Within DFT-r2SCAN, an O atom (bonded to 3 Ga; 2.45 Å from the defect) at an O vacancy (charge 0; the missing O was bonded to 2 In and 2 Ga; nearest metals In at 2.0 Å, In at 2.0 Å, Ga at 2.1 Å, Ga at 2.5 Å and Ga at 3.1 Å) in amorphous In-Ga oxide (In:Ga = 1:5) (remark: not checked against measurements; a learned potential made the glass; with the core hole its sign may differ) is found to have an O 1s XPS binding energy shift (initial-state approximation) referenced to the mean of all O sites in the defect-free film of 0.50 eV and an initial-state O 1s core-level shift (CLS) from the same atom's binding energy in the pristine structure of 0.45 eV.
Within DFT-r2SCAN, an O atom (bonded to 1 In, 1 Ga and 1 Zn; to 1 In, 1 Ga and 2 Zn without the defect; 3.11 Å from the defect) at interstitial H (charge -1; as a hydroxyl; nearest metals Zn at 2.2 Å, Zn at 2.4 Å, In at 2.8 Å, Ga at 2.9 Å and Zn at 3.1 Å) in amorphous-phase InGaZnO4 (remark: not checked against measurements; a learned potential made the glass; metals trap two of the electrons, and in HSE06 such forms are almost never as stable as charge +1; includes a lasting rearrangement of the glass; without the cell's charged background, about 0.2 eV higher per unit of positive charge; with the core hole its sign may differ) is found to have an O 1s XPS binding energy shift (initial-state approximation) referenced to the mean of all O sites in the defect-free film of -0.62 eV and an initial-state O 1s core-level shift (CLS) from the same atom's binding energy in the pristine structure of -1.19 eV.
Within DFT-r2SCAN, an O atom (bonded to 3 In; 3.76 Å from the defect) at interstitial H (charge +1; as a hydroxyl; nearest metals In at 2.6 Å, In at 2.7 Å, Zn at 2.9 Å, In at 2.9 Å and In at 3.1 Å) in amorphous In-Ga-Zn oxide (In:Ga:Zn = 3:1:1) (remark: not checked against measurements; a learned potential made the glass; without the cell's charged background, about 0.2 eV higher per unit of positive charge; with the core hole its sign may differ) is found to have an O 1s XPS binding energy shift (initial-state approximation) referenced to the mean of all O sites in the defect-free film of -0.14 eV and an initial-state O 1s core-level shift (CLS) from the same atom's binding energy in the pristine structure of -0.02 eV.
An O atom (bonded to 4 In; 3.39 Å from the defect) at interstitial H (charge +1; as a hydroxyl; nearest metals In at 2.7 Å, In at 2.8 Å, In at 3.1 Å, In at 3.2 Å and In at 3.2 Å) in amorphous-phase In2O3 was studied in DFT-r2SCAN (remark: not checked against measurements; a learned potential made the glass; includes a lasting rearrangement of the glass; without the cell's charged background, about 0.2 eV higher per unit of positive charge; with the core hole its sign may differ), where its O 1s XPS binding energy shift (initial-state approximation) referenced to the mean of all O sites in the defect-free film equals 0.08 eV and its initial-state O 1s core-level shift (CLS) from the same atom's binding energy in the pristine structure equals 0.05 eV.